Calculated properties

[transition-state theory on r2SCAN+rVV10] methylated amorphous SiO2 (a model of SiOCH), with 2.8 Si-CH3 and 1.4 OH per nm², tricarbonyl(trimethylenemethane)ruthenium adsorbed on a full inhibitor layer of benzoic acid (bound by PhCOOH + OH* → C7H5O2* + H2O; 0.7 per nm²), 1.45 nm² cell, gas at 10 Pa (remark: not checked against measurements; one patch of a glass that a learned potential made; the slab may have a lower form; with estimated vibrations): log₁₀ of the equilibrium fractional surface coverage of the undissociated molecule at 250 °C, reactions excluded = -8.7
[transition-state theory on rev-vdW-DF2//r2SCAN+rVV10] β-Si3N4(0001) with 6.0 OH and 6.0 NH per nm², H2 adsorbed on a full inhibitor layer of (dimethylamino)trimethylsilane (bound by SiMe3(NMe2) + H* → SiC3H9* + C2H7N; 2.0 per nm²), 1.50 nm² cell, gas at 10 Pa (remark: r2SCAN+rVV10 missed its lab check on layers' densities and losses; the slab has a lower form): log₁₀ of the equilibrium fractional surface coverage of the undissociated molecule at 250 °C, reactions excluded = -7.0